{"formula": "tetragonal Mn2FeZn", "sg": "P4/mmm, #123", "xc": "r2SCAN", "B_0 [GPa]": 121}
{"formula": "Mn6As2Te3", "sg": "Cmme", "case": "couplings: orders-hse06, transition: Néel, kelvin: 300", "xc": "UppASD on a fit to orders in HSE06", "maximum magnon frequency ν_max (T = 300 K) [THz]": 38.8, "linewidth of the highest spin-wave mode at T = 300 K [THz]": 2.4, "antiferromagnetic ordering temperature T_N taken for the spin dynamics [K]": 792}
{"formula": "trigonal AgGaNb2S5", "sg": "P3m1, #156", "xc": "r2SCAN+rVV10", "magnetic moment [μB/atom]": 0.0}
{"formula": "monoclinic Na2CuNiF6", "sg": "P2_1/c, #14", "xc": "r2SCAN", "largest local moment [μB]": 1.68, "net magnetization [T]": 0.00, "FM stabilisation energy against the most favourable competing order [meV per magnetic atom]": -36}
{"formula": "MnGeBO5", "sg": "Cmme", "xc": "r2SCAN+U", "calculated smallest valence-to-conduction band separation at the same k-point [eV]": 0.88}
{"formula": "monoclinic Mg2HfAs", "sg": "Pm, #6", "xc": "r2SCAN+rVV10", "magnetic moment [μB/atom]": 0.0}
{"formula": "orthorhombic Ga2TeF4", "sg": "Pmma, #51", "xc": "r2SCAN+rVV10", "magnetic moment [μB/atom]": 0.0}
{"formula": "Sc2Mg3Co3", "sg": "P-3m1", "xc": "r2SCAN", "calculated E_gap [eV]": 0.0}